Simulation summary

DFT-r2SCAN gives Pd solute at the bcc Mo Σ5 (001) twist grain boundary (Mo substitutional site, 0.4 Å off the boundary plane, 1 solute/0.99 nm²) (remark: this method missed its lab check) an impurity segregation energy with respect to the substitutional position in bulk Mo (negative = attractive) of -1.20 eV.

r²SCAN+rVV10 predicts that Re at the coincidence interface of Mo(110) with two sheets of graphene (one solute atom per 1.12 nm², matched at 16:22 surface cells, rotated by 6.2°, graphene strained by -0.1% and -2.6%) (remark: not checked against measurements; an idealized interface, with no sites tried inside the graphene) has an energy change on moving the solute from a substitutional site in bulk Mo to the most stable segregation site of -0.04 eV.